DFT results

| compound | space group | case | theory | remark | surface energy [J/m2] |
|---|---|---|---|---|---|
| Zr5In3(110) | Fmmm, #69 | film thickness 10.2 Å | hybrid DFT (HSE06) | doubtful: it includes the strain energy of another functional's geometry | 1.47 |
| FeCo3Ge(010) | Cmcm, #63 | film thickness 14.1 Å | hybrid DFT (HSE06) | doubtful: it includes the strain energy of another functional's geometry | 2.53 |
| NbPt2(100) | Immm, #71 | film thickness 7.0 Å | PET-MAD-S 1.6 (machine-learned potential) | - | 2.49 |
| Cd4HgTe5(100) | I-4m2, #119 | film thickness 6.9 Å | MACE-MPA-0 (machine-learned potential) | - | 0.16 |
| WCo2Al(110) | P4/mmm, #123 | film thickness 9.6 Å | DFT (LDA) | doubtful: it includes the strain energy of another functional's geometry | 3.16 |
| TeO2(010) | Fdd2, #43 | film thickness 7.9 Å | DFT-PBEsol | - | 0.52 |
| Pt3Cu2 | P-3m1 | (10-10) surface, 7.0 Å film | DFT-PBEsol | - | 2.32 |
| RuAsTe(001) | P2_1/c, #14 | film thickness 5.9 Å | optB88-vdW | doubtful: it includes the strain energy of another functional's geometry | 1.14 |
| CsBi2F7(100) | Cmmm, #65 | film thickness 7.3 Å | r2SCAN+SOC | doubtful: it includes the strain energy of another functional's geometry | 0.28 |
| HfVGe | P4/nmm | (100) surface, 3.7 Å film | hybrid DFT (HSE06) | doubtful: it includes the strain energy of another functional's geometry | 2.54 |
| ScO(11-20) | R-3m, #166 | film thickness 6.6 Å | r2SCAN+D3(BJ)-ATM | - | 1.30 |
| BaPdSn(001) | P2_13, #198 | film thickness 3.5 Å | SevenNet-0 (machine-learned potential) | - | 0.56 |
| PdNiIn2Bi(11-20) | P3m1, #156 | film thickness 4.5 Å | hybrid DFT (HSE06) | doubtful: it includes the strain energy of another functional's geometry | 0.64 |
| NiAgSe3(010) | C2/m, #12 | film thickness 5.8 Å | MACE-MPA-0 (machine-learned potential) | - | 0.50 |
| IrGaGe2(110) | Cmcm, #63 | film thickness 10.7 Å | BLYP | doubtful: it includes the strain energy of another functional's geometry | 0.70 |
| Cr2MoVN4(11-20) | P-6m2, #187 | film thickness 4.1 Å | MACE-MPA-0 (machine-learned potential) | - | 1.90 |
| KVSe2(11-20) | P6_3/mmc, #194 | film thickness 5.2 Å | WC | doubtful: it includes the strain energy of another functional's geometry | 0.47 |
| Co5Ga4Al(110) | P4/mmm, #123 | film thickness 8.0 Å | DFT (LDA) | doubtful: it includes the strain energy of another functional's geometry | 2.14 |
| TlHfS2F | P21/m | (100) surface, 15.0 Å film | DFT (LDA) | doubtful: it includes the strain energy of another functional's geometry | 0.23 |
| scheelite SrWO4(101) | - | film thickness 9.8 Å | hybrid DFT (HSE06) | - | 0.54 |
| TlCdAsBr6(11-20) | P312, #149 | film thickness 13.9 Å | DFT (LDA) | doubtful: it includes the strain energy of another functional's geometry | 0.27 |
| La6C2N(010) | C2/m, #12 | film thickness 7.3 Å | DFT-PBEsol | - | 0.88 |
| Ru2PtNiAl4(110) | P4/mmm, #123 | film thickness 6.4 Å | PET-OMat-S (machine-learned potential) | - | 1.78 |
| CaPdAuGa2(100) | P4/nmm, #129 | film thickness 4.2 Å | r2SCAN+rVV10 | - | 1.15 |
| Co2Pt3Ni4(001) | C2/m, #12 | film thickness 11.1 Å | DFT (r2SCAN) | - | 2.30 |
| TiNb4(110) | C2/m, #12 | film thickness 13.0 Å | DFT (r2SCAN) | - | 2.45 |
| Ca2PdAu(110) | Fm-3m, #225 | film thickness 10.0 Å | hybrid DFT (HSE06) | doubtful: it includes the strain energy of another functional's geometry | 0.63 |
| RbMgAgTe2(100) | I-4m2, #119 | film thickness 13.4 Å | DFT (r2SCAN) | doubtful: the cells may differ in a second way, such as a distortion that only some of them made, so their differences needn't come from the stated change | 0.34 |
| KZn4P3 | R-3m | (11-20) surface, 4.0 Å film | r2SCAN+rVV10 | - | 0.63 |
| Sr2CeO4 | Pbam | (100) surface, 15.2 Å film | DFT-PBEsol | - | 1.13 |
| Fe2CoPtB2(110) | Fmm2, #42 | film thickness 3.7 Å | hybrid DFT (HSE06) | doubtful: it includes the strain energy of another functional's geometry | 1.73 |
| TlSbF6 | C2/m | (100) surface, 3.8 Å film | HSE12s | doubtful: it includes the strain energy of another functional's geometry | 0.06 |